First-principles data

InGaZnO4 (amorphous, bare surface), surface In atom (bonded to 4 O, and to Cl of the adsorbate; 1.1 Å below the adsorbate-free surface's top heavy atom) beside intact adsorbed ZnCl2, adsorbed at a surface density of 0.86 × 10¹⁴ per cm² | HSE06 ΔSCF on r2SCAN+rVV10 geometries (remark: its lab check passed, but had no case like this; one small patch, and a learned potential made the glass; its calibration, in a metal, may not carry over) | In 3d5/2 core-level binding energy (CLBE, from the surface's pre-adsorption vacuum level, aligned to one measured peak): 450.62 eV
hydroxylated bixbyite In2O3(111), with 3.4 bridging OH per nm², surface In atom (bonded to 5 O; 1.7 Å below the surface's top heavy atom; one of 3 alike) | PBEsol ΔSCF on r2SCAN+rVV10 geometries (remark: its calibration, in a metal, may not carry over) | binding energy Eb of the indium 3d5/2 level with respect to the vacuum level on a scale anchored to one measured peak: 448.70 eV
clean InP(110), surface In atom (bonded to 3 P, and to S of the adsorbate; 0.4 Å below the adsorbate-free surface's top heavy atom) beside intact adsorbed EtSH, adsorbed at a surface density of 0.68 × 10¹⁴ per cm² | r2SCAN ΔSCF on r2SCAN+rVV10 geometries (remark: its lab check passed, but had no case like this; its calibration, in a metal, may not carry over) | In 3d5/2 core-level binding energy (CLBE, from the surface's pre-adsorption vacuum level, aligned to one measured peak): 449.30 eV
bare Ge(100), with buckled dimers (p(2×2)), In atom (in C2H6In; bonded to 2 C, and to Ge of the surface) of reacted InMe3 (split into C2H6In (on Ge) and CH3 (on Ge)), coverage 0.78 per nm² | HSE06 ΔSCF on r2SCAN+rVV10 geometries (remark: its lab check passed, but had no case like this; its calibration, in a metal, may not carry over; other products may be lower) | In 3d5/2 core-level binding energy (CLBE, from the surface's pre-adsorption vacuum level, aligned to one measured peak): 449.25 eV
Si(100)-(2×1) with the dangling bond of every dimer atom saturated by one H, In atom (bonded to H and 3 Cl) of intact adsorbed InCl3, adsorbed at a surface density of 0.85 × 10¹⁴ per cm² | HSE06 ΔSCF on r2SCAN+rVV10 geometries (remark: its lab check passed, but had no case like this; its calibration, in a metal, may not carry over; at best metastable, as a reacted form is lower; less sure, as electrons probably drifted into a level that the hole pulls down) | In 3d5/2 core-level binding energy (CLBE, from the surface's pre-adsorption vacuum level, aligned to one measured peak): 450.61 eV
hydroxylated alpha-phase Al2O3 (0001) with 15.3 × 10¹⁴ bridging OH groups per cm², In atom (in C2H6In; bonded to 2 C, and to 2 O of the surface) of the adsorbed product of the step O-H* + InMe3 → O-InMe2* + CH4, adsorbed at a surface density of 0.73 × 10¹⁴ per cm² | HSE06 ΔSCF on r2SCAN+rVV10 geometries (remark: its lab check passed, but had no case like this; its calibration, in a metal, may not carry over; the product may have lower forms) | In 3d5/2 core-level binding energy (CLBE, from the surface's pre-adsorption vacuum level, aligned to one measured peak): 448.81 eV
gaseous (3-dimethylaminopropyl)dimethylindium (InMe2(dmp)), In atom (bonded to 3 C and N), single molecule in vacuum | HSE06 ΔSCF on r2SCAN+rVV10 geometries (remark: its lab check passed, but lacked some of these elements; its calibration, in a metal, may not carry over) | binding energy Eb of the indium 3d5/2 level with respect to the vacuum level on a scale anchored to one measured peak: 449.16 eV
amorphous SiO2 with 4.1 OH per nm², In atom (bonded to 3 Cl, and to O of the surface) of intact adsorbed InCl3, coverage 0.69 per nm² | PBEsol ΔSCF on r2SCAN+rVV10 geometries (remark: its lab check passed, but had no case like this; one small patch, and a learned potential made the glass; the surface is metastable, as it has a lower form; its calibration, in a metal, may not carry over) | In 3d5/2 core-level binding energy (CLBE, from the surface's pre-adsorption vacuum level, aligned to one measured peak): 451.57 eV
adsorbate-free CoSi2(111) cut to expose an intact Si-Co-Si sandwich layer, In atom (in Cl2In; bonded to 2 Cl, and to Co and 2 Si of the surface) of reacted InCl3 (split into Cl2In (on Co and Si) and Cl (on Co and Si)), adsorbed at a surface density of 0.91 × 10¹⁴ per cm² | r2SCAN ΔSCF on r2SCAN+rVV10 geometries (remark: its lab check passed, but had no case like this; its calibration, in a metal, may not carry over; other products may be lower) | In 3d5/2 binding energy (referenced to the Fermi level, calibrated to one measured line): 444.61 eV
clean NiAl(110), In atom (bonded to 3 Cl, and to Ni of the surface) of intact adsorbed InCl3, adsorbed at a surface density of 1.08 × 10¹⁴ per cm² | PBEsol ΔSCF on r2SCAN+rVV10 geometries (remark: its lab check passed, but had no case like this; its calibration, in a metal, may not carry over) | In 3d5/2 binding energy (referenced to the Fermi level, calibrated to one measured line): 444.37 eV
TiN(111) covered by 2/3 ML O + 1/3 ML OH, both on the N sites that continue the bulk lattice, In atom (bonded to 3 C, and to O of the surface) of intact adsorbed InMe3, adsorbed at a surface density of 1.08 × 10¹⁴ per cm² | RPBE ΔSCF on r2SCAN+rVV10 geometries (remark: its lab check passed, but had no case like this; an idealized termination; its calibration, in a metal, may not carry over; the hole is probably overscreened in this small cell) | In 3d5/2 binding energy (referenced to the Fermi level, calibrated to one measured line): 444.36 eV
(110) surface of molybdenum with a 2×1 superstructure of oxygen in threefold hollows at half-monolayer coverage, In atom (in CH3In; bonded to C, and to 3 Mo of the surface) of reacted InMe3 (split into CH3In (on Mo) and 2 × CH3 (on Mo)), adsorbed at a surface density of 0.89 × 10¹⁴ per cm² | r2SCAN ΔSCF on r2SCAN+rVV10 geometries (remark: its lab check passed, but had no case like this; its calibration, in a metal, may not carry over; other products may be lower) | In 3d5/2 binding energy (referenced to the Fermi level, calibrated to one measured line): 444.59 eV
Si0.5Ge0.5(100)-(2×1) with the dangling bond of every dimer atom saturated by one H, In atom (in CH3In; bonded to C, and to 2 Ge of the surface) of reacted InMe3 (split into CH3In (on Ge) and 2 × CH3 (on Si)), adsorbed at a surface density of 0.82 × 10¹⁴ per cm² | PBEsol ΔSCF on r2SCAN+rVV10 geometries (remark: its lab check passed, but had no case like this; one random arrangement of the alloy; its calibration, in a metal, may not carry over; other products may be lower) | In 3d5/2 core-level binding energy (CLBE, from the surface's pre-adsorption vacuum level, aligned to one measured peak): 449.20 eV
clean GaAs(110), In atom (in C2H6In; bonded to 2 C, and to As of the surface) of reacted InMe3 (split into C2H6In (on As) and CH3 (on Ga)), adsorbed at a surface density of 0.74 × 10¹⁴ per cm² | r2SCAN ΔSCF on r2SCAN+rVV10 geometries (remark: its lab check passed, but had no case like this; its calibration, in a metal, may not carry over; other products may be lower) | In 3d5/2 core-level binding energy (CLBE, from the surface's pre-adsorption vacuum level, aligned to one measured peak): 449.74 eV
clean monoclinic HfO2(-111) surface, In atom (bonded to 3 C, and to O of the surface) of intact adsorbed InMe3, adsorbed at a surface density of 0.76 × 10¹⁴ per cm² | HSE06 ΔSCF on r2SCAN+rVV10 geometries (remark: its lab check passed, but had no case like this; its calibration, in a metal, may not carry over) | In 3d5/2 core-level binding energy (CLBE, from the surface's pre-adsorption vacuum level, aligned to one measured peak): 449.10 eV
bare Rh(111), In atom (in CH3In; bonded to C, and to 3 Rh of the surface) of reacted InMe3 (split into CH3In (on Rh) and 2 × CH3 (on Rh)), coverage 1.01 per nm² | RPBE ΔSCF on r2SCAN+rVV10 geometries (remark: its lab check passed, but had no case like this; its calibration, in a metal, may not carry over; other products may be lower) | In 3d5/2 binding energy (referenced to the Fermi level, calibrated to one measured line): 443.72 eV
β-Si3N4(0001) with 6.0 NH2 and 6.0 NH per nm², In atom (bonded to 3 Cl, and to N of the surface) of intact adsorbed InCl3, coverage 0.67 per nm² | HSE06 ΔSCF on r2SCAN+rVV10 geometries (remark: its lab check passed, but had no case like this; its calibration, in a metal, may not carry over) | In 3d5/2 core-level binding energy (CLBE, from the surface's pre-adsorption vacuum level, aligned to one measured peak): 449.76 eV
gaseous indium trichloride (InCl3), In atom (bonded to 3 Cl), isolated molecule | r2SCAN ΔSCF on r2SCAN+rVV10 geometries (remark: its lab check passed, but lacked some of these elements; its calibration, in a metal, may not carry over) | binding energy Eb of the indium 3d5/2 level with respect to the vacuum level on a scale anchored to one measured peak: 453.29 eV
clean In0.5Ga0.5As(110) | PBEsol ΔSCF on r2SCAN+rVV10 geometries (remark: its lab check passed, but had no case like this; the alloy is an ordered stand-in; its calibration, in a metal, may not carry over) | EB(In 3d5/2) (interior site ~4 Å deep, E_vac = 0, calibrated to one experimental line): 448.91 eV | EB(Ga 2p3/2) (interior site ~4 Å deep, E_vac = 0, calibrated to one experimental line): 1121.62 eV | EB(As 3d5/2) (interior site ~4 Å deep, E_vac = 0, calibrated to one experimental line): 45.56 eV
(2×2)-O_hcp/Ru(0001) at θ_O = 0.25, In atom (bonded to 3 C, and to 3 Ru of the surface) of intact adsorbed InMe3, adsorbed at a surface density of 0.99 × 10¹⁴ per cm² | PBEsol ΔSCF on r2SCAN+rVV10 geometries (remark: its lab check passed, but had no case like this; its calibration, in a metal, may not carry over; at best metastable, as a reacted form is lower) | In 3d5/2 binding energy (referenced to the Fermi level, calibrated to one measured line): 443.05 eV
gaseous indium tribromide (InBr3), In atom (bonded to 3 Br), single molecule in vacuum | RPBE ΔSCF on r2SCAN+rVV10 geometries (remark: its lab check passed, but lacked some of these elements; its calibration, in a metal, may not carry over) | binding energy Eb of the indium 3d5/2 level with respect to the vacuum level on a scale anchored to one measured peak: 452.66 eV
clean GaN(10-10), In atom (in CH3In; bonded to C, and to N and Ga of the surface) of reacted InMe3 (split into CH3In (on Ga and N), CH3 (on N) and CH3 (on Ga)), adsorbed at a surface density of 1.01 × 10¹⁴ per cm² | r2SCAN ΔSCF on r2SCAN+rVV10 geometries (remark: its lab check passed, but had no case like this; its calibration, in a metal, may not carry over; other products may be lower) | In 3d5/2 core-level binding energy (CLBE, from the surface's pre-adsorption vacuum level, aligned to one measured peak): 449.91 eV
clean Ir(111), In atom (in CH3In; bonded to C, and to 3 Ir of the surface) of reacted InMe3 (split into CH3In (on Ir) and 2 × CH3 (on Ir)), adsorbed at a surface density of 0.98 × 10¹⁴ per cm² | r2SCAN ΔSCF on r2SCAN+rVV10 geometries (remark: its lab check passed, but had no case like this; its calibration, in a metal, may not carry over; other products may be lower) | In 3d5/2 binding energy (referenced to the Fermi level, calibrated to one measured line): 443.78 eV
anatase TiO2(001) hydroxylated to 4.7 terminal OH groups/nm², In atom (in C2H6In; bonded to 2 C, and to 2 O of the surface) of the adsorbed product of the step O-H* + InMe3 → O-InMe2* + CH4, adsorbed at a surface density of 0.78 × 10¹⁴ per cm² | r2SCAN ΔSCF on r2SCAN+rVV10 geometries (remark: its lab check passed, but had no case like this; the real surface's full reconstruction is left out; its calibration, in a metal, may not carry over; the product may have lower forms) | In 3d5/2 core-level binding energy (CLBE, from the surface's pre-adsorption vacuum level, aligned to one measured peak): 450.00 eV
bare RuAl(110), In atom (in ClIn; bonded to Cl, and to 2 Ru of the surface) of reacted InCl3 (split into ClIn (on Ru) and 2 × Cl (on Al and Ru)), coverage 1.00 per nm² | PBEsol ΔSCF on r2SCAN+rVV10 geometries (remark: its lab check passed, but had no case like this; its calibration, in a metal, may not carry over; other products may be lower) | In 3d5/2 binding energy (referenced to the Fermi level, calibrated to one measured line): 443.85 eV